1. La<sub>2</sub>ThTa<sub>2</sub>N<sub>6</sub> (I4/mmm, No. 139): DFT (r2SCAN) calculated band gap 0.00 eV
2. Li10Mg3Zn7N10 (C222): DFT (r2SCAN) calculated band gap 1.67 eV
3. CsTa3Mo6Si18N36 (P-6m2): DFT (r2SCAN) calculated band gap 0.00 eV
4. LaRu<sub>2</sub>B<sub>2</sub> (Fddd, No. 70): r2SCAN+rVV10 calculated band gap 0.00 eV
5. Sr8HgSn7O24 (P-1): r2SCANh calculated band gap 1.47 eV
6. Na<sub>2</sub>Zn<sub>3</sub>Sn<sub>2</sub>S<sub>8</sub> (P-4, No. 81): hybrid DFT (HSE06) calculated band gap 2.56 eV
7. Zn<sub>7</sub>PtTa<sub>16</sub>O<sub>48</sub> (C2/m, No. 12): r2SCANh calculated band gap 2.43 eV
8. Sc<sub>2</sub>TiO<sub>5</sub> (P2<sub>1</sub>/c, No. 14): hybrid DFT (HSE06) calculated band gap 5.27 eV
9. NaCaBiWO6 (R3): hybrid DFT (HSE06) calculated band gap 3.84 eV
10. TlPbY<sub>15</sub>Ni<sub>15</sub>O<sub>56</sub> (C2/m, No. 12): r2SCAN+U calculated band gap 0.87 eV
11. Pr₃ErO₆ (No. 148): hybrid DFT (HSE06) (remark: 4f levels left out) calculated band gap 5.44 eV
12. Ba<sub>3</sub>SbBO<sub>3</sub> (P6<sub>3</sub>/mmc, No. 194): r2SCAN+rVV10 calculated band gap 1.89 eV
13. Sr<sub>6</sub>PtTi<sub>5</sub>O<sub>18</sub> (P-3, No. 147): hybrid DFT (HSE06) calculated band gap 3.25 eV
14. AgGa<sub>6</sub>Br<sub>6</sub>Cl<sub>5</sub> (P1, No. 1): DD-RSH-CAM with spin-orbit coupling calculated band gap 2.92 eV
15. EuGe<sub>39</sub>Se<sub>32</sub>S<sub>8</sub> (P1, No. 1): hybrid DFT (HSE06) calculated band gap 1.83 eV
16. Ba2Nb2O7 (Cmc21): r2SCAN+rVV10 calculated band gap 3.11 eV
17. Cu<sub>6</sub>MnTiSb<sub>6</sub>F<sub>42</sub> (R-3, No. 148): DFT (r2SCAN) calculated band gap 0.17 eV
18. BaHo3(OH)10F·H2O (P1): hybrid DFT (HSE06) (remark: 4f levels left out) calculated band gap 6.27 eV
19. Be<sub>4</sub>GeSi<sub>2</sub>BC<sub>3</sub>N (R3m, No. 160): HSE06 with spin-orbit coupling calculated band gap 0.78 eV
20. Ca11Sb12O41 (P3m1): hybrid DFT (HSE06) calculated band gap 0.40 eV
21. Na5Sr5Sm6SbS15 (I-4m2): r2SCAN+rVV10 (remark: 4f levels left out) calculated band gap 1.66 eV
22. Ti<sub>4</sub>N<sub>5</sub> (I4/m, No. 87): DFT (r2SCAN) calculated band gap 0.00 eV
23. Ti<sub>2</sub>ClF<sub>7</sub> (C2/c, No. 15): DFT (r2SCAN) calculated band gap 3.29 eV
24. Rb12Sc3In11O26 (R3): DFT (r2SCAN) calculated band gap 2.22 eV